First-principles data

compound  symmetry  system  functional  remark  mean line energy of the As and In cores, including core and elastic contributions [eV/Å]
indium(III) arsenide  F-43m, No. 216  pure-edge Lomer dislocation with b = a/2⟨110⟩, Burgers vector 1/2⟨110⟩, line along ⟨110⟩, glide plane (001), core structure: 5/7 ring, dipole array with cores 21 Å apart  LAK on r²SCAN geometries  not checked against measurements; the cell has little or no gap, so it may not be converged; the crystal between the cell's cores is strongly sheared  0.874